1. V₂P (divanadium phosphide) in Pnma, #62: PBEsol+DMFT largest screened d-shell local moment in the paramagnetic phase 0.191 μB, max. d-shell μ_inst 1.865 μB, quasiparticle mass renormalisation 1.265
2. Al3NiRu in P3m1: PBEsol+DMFT largest screened d-shell local moment in the paramagnetic phase 0.111 μB, max. d-shell μ_inst 1.368 μB, quasiparticle mass renormalisation 1.130
3. SrFe₂O₆ in P6₃/mcm, #193, keeping the SrRu₂O₆ lattice: PBEsol+DMFT largest screened d-shell local moment in the paramagnetic phase 2.980 μB, max. d-shell μ_inst 3.238 μB
4. V₅Se₂S₂ in C2/m, #12: PBEsol+DMFT largest screened d-shell local moment in the paramagnetic phase 0.300 μB, max. d-shell μ_inst 1.900 μB, quasiparticle mass renormalisation 1.356
5. PdHF₆ in C2/m, #12, (001)-plane biaxial strain: -1.5%: PBEsol+DMFT largest screened d-shell local moment in the paramagnetic phase 0.580 μB, max. d-shell μ_inst 1.327 μB
6. Fe₃PdNi₁₂ in P4/mmm, #123: PBEsol+DMFT largest screened d-shell local moment in the paramagnetic phase 2.533 μB, max. d-shell μ_inst 2.753 μB
7. ZnCuAl4O8 in F-43m, at 8 GPa: PBEsol+DMFT largest screened d-shell local moment in the paramagnetic phase 0.943 μB, max. d-shell μ_inst 0.974 μB
8. ordered LaNiSn₀.₅Si₀.₅As in P4mm, #99, (001) plane strained biaxially by +1%, remaining dimensions unchanged: PBEsol+DMFT largest screened d-shell local moment in the paramagnetic phase 0.076 μB, max. d-shell μ_inst 0.978 μB, quasiparticle mass renormalisation 1.153